Calculated properties

formula  space group  case  theory  volume per atom [Å^3/atom]
AgLaSeSO8  #156  under biaxial strain of +1.2% in the (0001) plane  HSE06 hybrid DFT  16.2